Task: estimate the r2SCAN+rVV10 result for NaCo2InIr2S8 (space group P-1).
Answer: magnetic moment 0.00 μB/atom

Q: What does r2SCAN+rVV10 give for RhVS3 (space group R-3, no. 148)?
A: The magnetic moment is 0.00 μB/atom.

Q: What does PBEsol give for TiTa2V2C4As (space group P6_3/mmc, no. 194)?
A: The magnetic moment is 0.00 μB/atom.

Q: What does r2SCAN+rVV10 give for LaScC2 (space group I-4, no. 82)?
A: The magnetic moment is 0.00 μB/atom.